Computed values

| crystal | case | theory | IP [eV] |
|---|---|---|---|
| WMoS4 | sheet, on the lattice of WMoSe4 | PBEsol | 5.6 |
| MoTe2 (molybdenum ditelluride) | two-dimensional crystal, +1% equibiaxial in-plane strain | rev-vdW-DF2 | 5.1 |